Within DFT-HSE06, Ag on Si's site in 4H-SiC (P63mc) (4H polytype, charge +1, spin 1, on the hexagonal site of Si, about C1 symmetry, nucleus: C with 3 Si at 1.85 to 1.89 Å and 1 Ag at 2.12 Å, 3.51 Å from the atom with the most spin) is found to have a smallest-magnitude principal value of the ¹³C hyperfine tensor of -1.02 MHz, a principal ¹³C hyperfine coupling constant of intermediate magnitude of 1.72 MHz, a largest-magnitude principal value of the ¹³C hyperfine tensor of 41.6 MHz and a core-polarization contribution to the ¹³C isotropic hyperfine coupling constant of -16.6 MHz.